| compound | symmetry | case | method | heat of formation [eV/atom] |
|---|---|---|---|---|
| Ti4Os7IrSi4 | P-43m | - | DFT-r2SCAN | -0.68 |
| Co2TcO4(OH)3 | P21/m | - | r2SCAN+U+rVV10 | -1.29 |
| tetragonal Sn₅Ni₂ | I4/m, no. 87 | - | DFT-r2SCAN | -0.07 |
| tetragonal TiSb₂ | I4/mcm, no. 140 | - | DFT-r2SCAN | -0.42 |
| tetragonal CePbGe₂O₈ | I4̄, no. 82 | - | DFT-r2SCAN | -2.02 |
| orthorhombic ReB₃O₈ | Amm2, no. 38 | - | DFT-r2SCAN | -2.16 |
| TlZr2AsSe2 | P-6m2 | - | r2SCAN+rVV10 | -1.24 |
| hexagonal OsRe₃HfY | P6₃mc, no. 186 | - | DFT-r2SCAN | -0.34 |
| hexagonal Nb₂TaN₃ | P6̄m2, no. 187 | - | DFT-r2SCAN | -1.33 |
| orthorhombic Zn₂NH₂F₃ | Cmcm, no. 63 | - | DFT-r2SCAN | -1.57 |
| monoclinic Ga₁₀Zn₃GeAs₁₄ | C2, no. 5 | - | DFT-r2SCAN | -0.36 |
| rhombohedral W₂V₂O₁₁ | R3̄m, no. 166 | - | r2SCAN+D4 | -2.37 |
| Na16Lu8Bi8HTe32 | C2/m | no spin | r2SCAN+rVV10 | -1.01 |
| tetragonal IrRuLaSi₂ | I4̄m2, no. 119 | - | DFT-r2SCAN | -1.06 |
| BeSiN2 | Pbam | - | DFT-r2SCAN | -1.39 |
| triclinic Nb₃ZnCuRb₆Te₁₂ | P1̄, no. 2 | - | r2SCAN+rVV10 | -0.79 |
| orthorhombic Pt₃K₂Ge₃ | Cmcm, no. 63 | - | DFT-r2SCAN | -0.44 |
| Ba2SiS3F2 | Pnma | - | r2SCAN+rVV10 | -2.61 |
| monoclinic Th₅Y₅La₅H₄O₂₀F₆ | Cm, no. 8 | - | DFT-HSE06 | -3.56 |
| orthorhombic ordered SnSe₀.₅S₀.₅ | Pmc2₁, no. 26 | - | r2SCAN+rVV10 | -0.49 |
| orthorhombic PtSr₂O₃ | Ama2, no. 40 | - | r2SCAN+rVV10 | -2.16 |
| trigonal Ga₁₁K₃₁Te₁₂ | P3, no. 143 | - | DFT-r2SCAN | -0.85 |
| rhombohedral ZnRhSb | R3̄m, no. 166 | - | r2SCAN+rVV10 | -0.40 |
| orthorhombic Ta₂Ba₂O₇ | Cmcm, no. 63 | - | DFT-HSE06 | -3.12 |